Calculated properties

| Formula | Symmetry | System | observed | Method | Remark | Result |
|---|---|---|---|---|---|---|
| BaIrSO | P21/m | - | - | DFT (PBEsol) | - | theoretical energy band gap 0.0 eV |
| orthorhombic La₃SiN₃O₂ | Fmm2 | - | - | r2SCAN meta-GGA | - | unit-cell edge length a 9.701 Å; b lattice parameter 11.12 Å; c lattice constant 9.554 Å |
| PtNi3GeSi3 | R3 | Pd substituting for Pt, 1 in 4 | - | AM05 | doubtful: it includes the strain energy of another functional's geometry | substitutional energy 0.0 eV |
| orthorhombic SnZrS₃(010) slab | Pnma | 7.4-Å-thick slab | - | DFT (PBEsol) | - | valence band maximum below the vacuum level 5.9 eV |
| rhombohedral LaHCl₂ | R3m | neutral Laᵢ, cell size N_atoms = 28 | - | r2SCAN+D3(BJ) | - | theoretical widest DOS gap near the Fermi level EF 3.775 eV; theoretical energy gap between occupied and unoccupied states 0.546 eV |
| monoclinic Zr₃O₂Se₃Te | Cm | - | - | r2SCAN+D3(BJ) | - | volume 24 Å^3/atom |
| M-type GdTaO₄ | - | W_{Gd}, 1 out of 4 | - | r2SCAN meta-GGA | - | cell spin magnetic moment 24 μB; maximum spin magnetic moment on a single atom 6.928 μB |
| monoclinic TiCu₃O₄ | P2/m | - | TiCu3O4 (phase not stated): optical gap = 2.15 eV (powder, Tauc plot with exponent 1/2, UV-Vis DRS Tauc plot) | HSE06 hybrid DFT | - | theoretical widest DOS gap near the Fermi level EF 1.902 eV; theoretical energy gap between occupied and unoccupied states 1.902 eV; maximum spin magnetic moment on a single atom 0.749 μB |
| tetragonal Ni₃AgAl₄(110) slab | P4/mmm | 4.1-Å-thick slab | - | HSE06 hybrid DFT | - | theoretical energy band gap 0.0 eV |
| tavorite-type FeSO₄F | C2/c | Ti_{Fe}, 1 out of 4 | - | r2SCAN meta-GGA | not the ground state | cell spin magnetic moment 14 μB; maximum spin magnetic moment on a single atom 3.998 μB |
| Bi2S2Se | - | sheet | - | PBEsol+D3(BJ) | - | electron affinity 5.4 eV |
| orthorhombic PtNi₂CuAl₄ | Pmmm | neutral Al_{Cu}, vs. pure elements, 32 atoms/cell | - | DFT (PBEsol) | - | formation energy 0.8 eV |
| ferroelectric LiNbO₃ | R3c | Ru_{Li}, doped with 25% ruthenium | - | r2SCAN meta-GGA | - | unit-cell edge length a 5.100 Å; c lattice constant 14.17 Å; average nearest-neighbor distance at the 6-coordinate dopant site 2.116 Å; change in cell volume per atom 0.781 % |
| tetragonal ZrFe₂ | I4₁/amd | -1.5% biaxial strain in the (001) plane | unstrained ZrFe2 (MgCu2 type, Fd-3m): ordered moment = 1.56 μB (for Fe) | r2SCAN meta-GGA | - | electronic DOS in a window of about ±0.4 eV centered on the Fermi energy 0.590 states/eV per atom; degree of spin polarisation around EF -8.06 %; maximum spin magnetic moment on a single atom 2.194 μB |
| trigonal Nb₂CSSe | P3m1 | Si_{C}, 1 out of 7 | - | rVV10 | - | substitutional energy 2.0 eV |
| wolframite-type NiMoO₄ | P2/c | Mn_{Ni}, 1 out of 4 | - | PBEsol+DMFT | not the ground state | largest local d moment surviving at long times in the paramagnet 4.704 μB; largest instantaneous d-shell moment m_inst 4.737 μB |
| tetragonal NbIr | P4/mmm | Lu_{Nb}, 1 out of 16 | - | r2SCAN meta-GGA | - | unit-cell edge length a 2.882 Å; c lattice constant 3.854 Å; average nearest-neighbor distance at the 12-coordinate dopant site 2.902 Å; change in cell volume per atom 1.066 % |
| trigonal FrRb₂Br₃(101̄0) slab | P3̄m1 | 12.8-Å-thick slab | - | SG4 | - | electron affinity 1.7 eV |
| rhombohedral MgPb₂Sn₂S₅ | R3m | - | - | GW (G₀W₀@r2SCAN) | - | theoretical widest DOS gap near the Fermi level EF 0.221 eV; theoretical energy gap between occupied and unoccupied states 0.221 eV |
| rhombohedral V₂Te₃ | R3̄c | neutral vanadium interstitial, 30-atom simulation cell, Te-rich chemical potentials | - | MACE-MPA-0 (machine-learned potential) | - | formation energy 0.8 eV |
| cubic Sr₂CoNbO₆ | Fm3̄m | neutral Liᵢ, cell size N_atoms = 40 | - | r2SCAN meta-GGA | doubtful: the cells may be in different spin or electronic states, so their differences needn't come from the stated change | displacement d_max of the most displaced host atom 0.369 Å |
| Mg6RhAg | C2/m | - | - | HSE06 hybrid DFT | - | electronic DOS in a window of about ±0.4 eV centered on the Fermi energy 0.281 states/eV per atom |
| HfS3 | P21/m | - | optical gap = 2.8 eV (ZrSe3 type, optical absorption) | rev-vdW-DF2 | - | theoretical widest DOS gap near the Fermi level EF 1.058 eV; theoretical energy gap between occupied and unoccupied states 1.058 eV |
| Ba5Bi2O2 | C2/m | (001) surface, 15.5 Å film | - | MS0 | - | theoretical energy band gap 1.0 eV |